First-principles data

According to rev-vdW-DF2, pyridine adsorbed on bare Ag(111) (coverage 0.87 per nm², intact) has a shortest bond from adsorbate N to surface Ag of 2.40 Å.